Simulation summary

According to r2SCAN+U, MoP₃O₉ (Cc) has a Mo atomic magnetic moment μ(Mo) of 1.78 Bohr magnetons.
According to r²SCAN, rubidium copper protactinium sulfide (RbCuPa₂S₅) (I4/mcm) has a Pa atomic magnetic moment μ(Pa) of 0.81 Bohr magnetons.
According to r2SCAN+U, sodium actinium manganese oxide (NaAc₂MnO₆) (P2₁/c) has a Mn atomic magnetic moment μ(Mn) of 2.54 Bohr magnetons.
According to r²SCAN, intermetallic RuZn₂ (I4₁/amd) has a Ru atomic magnetic moment μ(Ru) of 0.92 Bohr magnetons.
According to r²SCAN, manganese rhodium selenide (MnRh₅Se₈) (F-43m) has a Mn atomic magnetic moment μ(Mn) of 3.97 Bohr magnetons.
At the r²SCAN level, Ag₃BrF₃ (C2/m) shows a Br atomic magnetic moment μ(Br) of 0.08 Bohr magnetons.
At the r²SCAN level, intermetallic Y₈RhAu₂ (C2/m) shows a Rh atomic magnetic moment μ(Rh) of 0.06 Bohr magnetons.
According to r2SCAN+U+rVV10, C₆H₄CuN₂O₁₀ (C2/c) has a Cu atomic magnetic moment μ(Cu) of 0.76 Bohr magnetons.
At the r2SCAN+U level, strontium silver copper fluoride (SrAgCu₂F₈) (I-4) shows an Ag atomic magnetic moment μ(Ag) of 0.59 Bohr magnetons.
According to r2SCAN+U, potassium calcium neptunium oxide (K₃Ca₂NpO₆) (C2/m) has a Np atomic magnetic moment μ(Np) of 1.87 Bohr magnetons.
According to r²SCAN, intermetallic CoNi (R-3m) has a Co atomic magnetic moment μ(Co) of 1.93 Bohr magnetons and a Ni atomic magnetic moment μ(Ni) of 0.78 Bohr magnetons. Experimentally, CoNi (Fm-3m) has an ordered moment of 1.8 μB (for Co, neutron diffraction) and an ordered moment of 0.6 μB (for Ni, neutron diffraction).
At the r2SCAN+U+rVV10 level, TlSrTiBr6 (Cc) shows a Ti atomic magnetic moment μ(Ti) of 0.88 Bohr magnetons.
At the r2SCAN+rVV10 level, platinum vanadium sulfide (Pt₂VS₆) (P-1) shows a V atomic magnetic moment μ(V) of 1.03 Bohr magnetons.
At the r²SCAN level, YbCdP₂O₇ (P-1) shows an Yb atomic magnetic moment μ(Yb) of 0.13 Bohr magnetons.
At the r²SCAN level, neptunium technetium silicide (Np₂Tc₃Si₄) (P2₁/c) shows a Np atomic magnetic moment μ(Np) of 3.40 Bohr magnetons.
At the r²SCAN level, BaPu(PO₄)₂ (C2/m) shows a Pu atomic magnetic moment μ(Pu) of 3.53 Bohr magnetons.
According to r²SCAN, cesium potassium mercury fluoride (Cs₄KHg₃F₁₂) (Im-3m) has a Hg atomic magnetic moment μ(Hg) of 0.12 Bohr magnetons.
At the r²SCAN level, intermetallic HfCrCo₄ (F-43m) shows a Hf atomic magnetic moment μ(Hf) of -0.25 Bohr magnetons, a Cr atomic magnetic moment μ(Cr) of 3.23 Bohr magnetons and a Co atomic magnetic moment μ(Co) of 1.79 Bohr magnetons.
At the r²SCAN level, VNi14Ga (P4/mmm) shows a V atomic magnetic moment μ(V) of -0.67 Bohr magnetons.
At the r²SCAN level, CoNiSi (Pnma) shows a Co atomic magnetic moment μ(Co) of 0.56 Bohr magnetons and a Ni atomic magnetic moment μ(Ni) of 0.17 Bohr magnetons.
According to r²SCAN, TiCoIrSn (F-43m) has a Ti atomic magnetic moment μ(Ti) of 0.13 Bohr magnetons, a Co atomic magnetic moment μ(Co) of 1.71 Bohr magnetons and an Ir atomic magnetic moment μ(Ir) of 0.21 Bohr magnetons.
At the r²SCAN level, intermetallic ZrTiIn₂ (P4/mmm) shows a Zr atomic magnetic moment μ(Zr) of -0.10 Bohr magnetons and a Ti atomic magnetic moment μ(Ti) of 1.03 Bohr magnetons.
According to r²SCAN, Na2EuP4O12 (P4/nbm) has a Eu atomic magnetic moment μ(Eu) of 6.80 Bohr magnetons.
At the r²SCAN level, hafnium zirconium manganese telluride (Hf₃Zr₃MnTe₂) (P-62m) shows a Zr atomic magnetic moment μ(Zr) of -0.11 Bohr magnetons and a Mn atomic magnetic moment μ(Mn) of 2.57 Bohr magnetons.